Computed values

Q: What does MACE-MPA-0 (machine-learned potential) give for Ca4ZnO5 (space group I4)?
A: The V/N is 13.4 Å³ per atom.

Q: What does r2SCAN meta-GGA give for SrBaSb (space group P4/nmm, #129)?
A: The E$_{f}$ is -0.98 eV/atom.

Task: estimate the SG4 result for Mg2Zn4S3Te3 (space group P3m1).
Answer: incompressibility 54 GPa

Task: estimate the r2SCAN meta-GGA result for La3RhZn2 (space group P4/mmm).
Answer: density of states N(E) averaged over approximately E$_{F}$ ± 0.4 eV 0.809 states/eV per atom and highest zone-center phonon frequency of the computed cell 128.3 1/cm